Simulation summary

When a Cd_{Ga} center (site 1 of 2) in MgScGa6 in P4/mmm (1-in-24 replacement) is calculated with DFT (PBEsol), the electronic density of states near the Fermi level (within about 0.4 eV) is 0.410 states/eV per atom. We ran PET-OMAD-S (machine-learned potential) on a Li_{Pd} center (site 2 of 3) in La2Pd4AuSb3 in C222 (1-in-12 replacement) (remark: doubtful: it relaxed to a cell whose proportions differ from the given one's by over 8%) and found that its substitution energy E_sub is -0.11 eV. When Ti4MnRh3 in P4/mmm is calculated with HSE06 hybrid DFT (remark: doubtful: the cells may differ in a second way, such as a distortion that only some of them made, so their differences needn't come from the stated change), the electronic density of states near the Fermi level (within about 0.4 eV) is 0.504 states/eV per atom. When a V3Ru3Ga2(11-20) slab in R3m (4.2 Å thin film) is calculated with r2SCAN meta-GGA, the work function φ is 4.51 eV. When a Sn_{Ir} center in A15 Cr3Ir (25% Sn doping) is calculated with r2SCAN meta-GGA, the electronic density of states near the Fermi level (within about 0.4 eV) is 1.111 states/eV per atom. We ran DFT (PBEsol) on an Ag_{Au} center (7-fold site) in YScAu2Ge2 in P3m1 (1-in-8 replacement) and found that its substitution energy E_sub is 0.72 eV. We ran HSE06 hybrid DFT on a RhPdZnGa(110) slab in F-43m (17.0 Å thin film) and found that its work function φ is 4.86 eV. When a Hf5Fe4Cu(101) slab in P4/mmm (9.1 Å thin film) is calculated with DFT (PBEsol), the electronic density of states near the Fermi level (within about 0.2 eV) is 0.758 states/eV per atom. We ran r2SCAN meta-GGA on a Ga_{Cu} center in Pt7Cu in Fm-3m (1-in-4 replacement) and found that its cell length a is 7.816 angstrom, its average distance from the dopant site to its 12 nearest neighbors is 2.767 angstrom and its relative variation of the volume per atom is 0.399 %. We ran DFT (PBEsol) on a Cl_{F} center (next to 2 Co) in weberite-type Ag2CoAlF7 (1-in-28 replacement) and found that its M_tot per cell is 12 μB and its maximum spin magnetic moment on a single atom is 2.629 μB. We ran r²SCAN+SOC on a BaY3Ru(001) slab in Pmma (19.9 Å thin film) and found that its E_surf is 0.60 J/m^2. When CaRh6As4 in P-6m2 is calculated with SG4, the electronic density of states near the Fermi level (within about 0.4 eV) is 0.478 states/eV per atom. When a TaMo2CN2(11-20) slab in P-6m2 (8.7 Å thin film) is calculated with HSE06 hybrid DFT, the calculated VBM–CBM gap is 0.00 eV. When a V_{Pt}⁰ center (next to 4 Pt and 8 Zn) in RhPt5Zn6 in P2/m (24 atoms/cell) is calculated with r²SCAN+rVV10, the electronic density of states near the Fermi level (within about 0.4 eV) is 0.264 states/eV per atom. When a Ca2ScCu9(100) slab in C2/m (12.2 Å thin film) is calculated with vdW-DF2, the calculated VBM–CBM gap is 0.00 eV. We ran rVV10 on Cr3Al4 in I4/mmm and found that its electronic density of states near the Fermi level (within about 0.4 eV) is 0.551 states/eV per atom, its DOS spin polarization near EF is -5.74 % and its maximum spin magnetic moment on a single atom is 1.898 μB. When a Cd_{In} center in B2 RhIn (1-in-16 replacement) is calculated with r2SCAN meta-GGA, the substitution energy E_sub is 0.21 eV. We ran HSE06 hybrid DFT on a neutral Zn vacancy (site 3 of 3) in Sr4Zn3Ga in Pmm2 (32-atom cell, from the pure elements) (remark: doubtful: it includes the strain energy of another functional's geometry) and found that its energy of formation is 0.67 eV. We ran DFT (PBEsol) on the (110) surface of TiCu2Al in Fm-3m (4.2 Å film) and found that its work function φ is 4.42 eV. We ran DD-RSH-CAM on an Ir_{Sn} center in CZTS in I-4 (1-in-4 replacement) (remark: doubtful) and found that its M_tot per cell is 1 μB and its maximum spin magnetic moment on a single atom is 0.644 μB. When a Li_{Fe} center (15-fold site) in eta-Fe5Si3 (1-in-20 replacement) is calculated with DFT (PBEsol), the cell length a is 6.618 angstrom, the unit-cell parameter c is 4.618 angstrom, the average distance from the dopant site to its 15 nearest neighbors is 2.703 angstrom and the relative variation of the volume per atom is 0.411 %. When an IST(10-10) slab in P-3m1 (3.7 Å thin film) is calculated with DFT (PBEsol), the work function φ is 4.43 eV. We ran DSH on scheelite-type barium tungstate in I41/a and found that its calculated largest energy gap near the Fermi level is 8.066 eV and its calculated ε(lowest unoccupied) − ε(highest occupied) is 8.066 eV. We ran DFT (PBEsol) on Ag2Cu3Al in P2/m and found that its Debye characteristic temperature from elastic data is 315.3 K.